DFT results

compound, space group, method, result
ordered In0.75Al0.25, "P4/mmm, tetragonal", DFT (r2SCAN), average net Bader charge per In atom -0.05 e; average net Bader charge per Al atom 0.15 e
C20H16N14Ni, "P-1, triclinic", r2SCAN+rVV10, average net Bader charge per Ni atom 1.30 e; average net Bader charge per C atom 0.56 e; average net Bader charge per N atom -1.02 e; average net Bader charge per H atom 0.12 e
Sc6Ni2Sb, Immm, DFT (r2SCAN), average net Bader charge per Sc atom 1.13 e; average net Bader charge per Ni atom -2.31 e; average net Bader charge per Sb atom -2.17 e
AuRb2Br5, "I4mm, tetragonal", r2SCAN+rVV10, average net Bader charge per Rb atom 0.86 e; average net Bader charge per Au atom 0.46 e; average net Bader charge per Br atom -0.44 e
PtSr2Ge, "P2_1/m, monoclinic", DFT (r2SCAN), average net Bader charge per Sr atom 1.34 e; average net Bader charge per Pt atom -1.63 e; average net Bader charge per Ge atom -1.05 e
SrLiCsBr4, "P2_1/m, monoclinic", r2SCAN+rVV10, average net Bader charge per Cs atom 0.86 e; average net Bader charge per Li atom 0.88 e; average net Bader charge per Sr atom 1.60 e; average net Bader charge per Br atom -0.84 e
NpCsF4, "Pnma, orthorhombic", r2SCAN+U, average net Bader charge per Cs atom 0.91 e; average net Bader charge per Np atom 2.37 e; average net Bader charge per F atom -0.82 e
Co2FeGd2, "Immm, orthorhombic", DFT (r2SCAN), average net Bader charge per Gd atom 1.25 e; average net Bader charge per Fe atom -0.46 e; average net Bader charge per Co atom -1.02 e
AgHgVO4, C2, DFT (r2SCAN), average net Bader charge per Ag atom 0.72 e; average net Bader charge per Hg atom 1.16 e; average net Bader charge per V atom 2.23 e; average net Bader charge per O atom -1.03 e
Ir2RuCo2, "P-3m1, trigonal", DFT (r2SCAN), average net Bader charge per Co atom 0.19 e; average net Bader charge per Ru atom 0.23 e; average net Bader charge per Ir atom -0.31 e
Sn2IrBa, "Cmcm, orthorhombic", DFT (r2SCAN), average net Bader charge per Ba atom 1.24 e; average net Bader charge per Ir atom -1.41 e; average net Bader charge per Sn atom 0.09 e
Zr2BiP, R3m, DFT (r2SCAN), average net Bader charge per Zr atom 1.53 e; average net Bader charge per Bi atom -1.12 e; average net Bader charge per P atom -1.94 e
Sr2MgUS5, Cmc21, DFT (r2SCAN), average net Bader charge per Sr atom 1.56 e; average net Bader charge per Mg atom 1.68 e; average net Bader charge per U atom 2.10 e; average net Bader charge per S atom -1.38 e
Zn2PtBaP, "I4mm, tetragonal", DFT (r2SCAN), average net Bader charge per Ba atom 1.30 e; average net Bader charge per Pt atom -1.11 e; average net Bader charge per Zn atom 0.41 e; average net Bader charge per P atom -1.01 e
RhY2Ge2, "C2/m, monoclinic", DFT (r2SCAN), average net Bader charge per Y atom 1.66 e; average net Bader charge per Rh atom -1.26 e; average net Bader charge per Ge atom -1.03 e
Pd3Ag2Ga8, P2/m, DFT (r2SCAN), average net Bader charge per Pd atom -0.70 e; average net Bader charge per Ag atom -0.39 e; average net Bader charge per Ga atom 0.36 e
Al3Ag, "R-3m, rhombohedral", DFT (r2SCAN), average net Bader charge per Ag atom -0.61 e; average net Bader charge per Al atom 0.20 e
In3Tl3GeBr8, "R-3m, rhombohedral", r2SCAN+rVV10, average net Bader charge per Tl atom 0.67 e; average net Bader charge per In atom 0.73 e; average net Bader charge per Ge atom 1.02 e; average net Bader charge per Br atom -0.65 e
CaTe2O5, "Pbcn, orthorhombic", DFT (r2SCAN), average net Bader charge per Ca atom 1.64 e; average net Bader charge per Te atom 2.36 e; average net Bader charge per O atom -1.27 e
Co6MnAs4, "P-6m2, hexagonal", DFT (r2SCAN), average net Bader charge per Mn atom 1.01 e; average net Bader charge per Co atom 0.13 e; average net Bader charge per As atom -0.45 e
tungsten hexachloride, "P-3m1, trigonal", r2SCAN+rVV10, average net Bader charge per W atom 2.51 e; average net Bader charge per Cl atom -0.42 e
C14H10Br2CoN2S2, P2/c, r2SCAN+rVV10, average net Bader charge per N atom -1.33 e; average net Bader charge per H atom 0.09 e; average net Bader charge per Co atom 1.13 e; average net Bader charge per C atom 0.08 e; average net Bader charge per S atom 0.37 e; average net Bader charge per Br atom -0.62 e
Pt4Pd7Ir, "P-3m1, trigonal", DFT (r2SCAN), average net Bader charge per Ir atom -0.02 e; average net Bader charge per Pd atom 0.07 e; average net Bader charge per Pt atom -0.11 e
TaNiBa2O6, "Fm-3m, cubic", r2SCAN+U, average net Bader charge per Ba atom 1.59 e; average net Bader charge per Ni atom 1.45 e; average net Bader charge per Ta atom 2.90 e; average net Bader charge per O atom -1.26 e
Ba11Ta6S26, P1, r2SCAN+rVV10, average net Bader charge per Ba atom 1.53 e; average net Bader charge per Ta atom 2.17 e; average net Bader charge per S atom -1.15 e
Sn4AuRh, "Pbam, orthorhombic", DFT (r2SCAN), average net Bader charge per Rh atom -0.76 e; average net Bader charge per Au atom -0.90 e; average net Bader charge per Sn atom 0.41 e
CsRbNaBi, P-3m1, r2SCAN+rVV10, average net Bader charge per Cs atom 0.61 e; average net Bader charge per Rb atom 0.67 e; average net Bader charge per Na atom 0.74 e; average net Bader charge per Bi atom -2.02 e
K2NaCoH6, Fm-3m, DFT (r2SCAN), average net Bader charge per K atom 0.78 e; average net Bader charge per Na atom 0.84 e; average net Bader charge per Co atom 0.52 e; average net Bader charge per H atom -0.49 e
BiAu2Ba2, "Immm, orthorhombic", r2SCAN+rVV10, average net Bader charge per Ba atom 1.27 e; average net Bader charge per Au atom -0.90 e; average net Bader charge per Bi atom -0.74 e
Ca3LiSb2H, "Pnma, orthorhombic", DFT (r2SCAN), average net Bader charge per Li atom 0.84 e; average net Bader charge per Ca atom 1.42 e; average net Bader charge per Sb atom -2.14 e; average net Bader charge per H atom -0.82 e
Y8C3O2, "C2/m, monoclinic", DFT (r2SCAN), average net Bader charge per Y atom 1.52 e; average net Bader charge per C atom -2.39 e; average net Bader charge per O atom -1.56 e
Ru2SrSi2, "Fddd, orthorhombic", DFT (r2SCAN), average net Bader charge per Sr atom 1.45 e; average net Bader charge per Ru atom -1.29 e; average net Bader charge per Si atom 0.57 e